Computed values

Crystal, Symmetry, Theory, Result
Cs3RbZn2Sn2, Pm, r2SCAN meta-GGA, number of 5s electrons per tin atom in filled states 1.7; band center ε_5s − E_VBM of occupied Sn states -6.46 eV; number of 5p electrons per tin atom in filled states 4.0; band center ε_5p − E_VBM of occupied Sn states -1.09 eV
Mg2Ir5SnSi2, P4/mbm, r2SCAN meta-GGA, number of 5d electrons per iridium atom in filled states 8.3; barycentre of the filled part of the Ir 5d band referenced to the Fermi energy -3.05 eV; number of 5s electrons per tin atom in filled states 1.4; barycentre of the filled part of the Sn 5s band referenced to the Fermi energy -8.71 eV; number of 5p electrons per tin atom in filled states 2.8; barycentre of the filled part of the Sn 5p band referenced to the Fermi energy -4.41 eV
Cs2AuHCl6, I4/mmm, r²SCAN+rVV10, number of 3p electrons per chlorine atom in filled states 5.5; band center ε_3p − E_VBM of occupied Cl states -1.52 eV
C6H4BClF3NO2, C2/c, r²SCAN+rVV10, number of 2p electrons per fluorine atom in filled states 5.3; band center ε_2p − E_VBM of occupied F states -5.28 eV